Simulation summary

formula	case	functional	quadrupole coupling eQVzz/h of ²⁷Al [MHz]	net spin on the atom (in its Voronoi cell) [electrons]
aluminum nitride	Zn_Al–Li_Al, charge 0, spin 3/2, about Cs symmetry, nucleus: Al with 4 N at 1.87 to 1.89 Å, 1.89 Å from the atom with the most spin, mean of 2 alike, the higher in isotropic coupling's size of 2 such	PBEsol on HSE06 geometries	2.73	0.000